| formula | case | functional | shortest intracluster Al–Al distance [angstrom] | shortest interatomic distance to H in the surface [angstrom] | Q_Bader of the cluster [e] | cluster net spin magnetic moment from Hirshfeld analysis [μ_B] | adhesion energy of the cluster to the support, without cluster relaxation energy (positive = attractive) [eV] |
|---|---|---|---|---|---|---|---|
| a 2-atom Al cluster on Si(111), with one CH3 on each top Si atom | lowest flat-lying form | r2SCAN+rVV10 | 2.70 | 2.75 | 0.05 | 1.8 | 0.41 |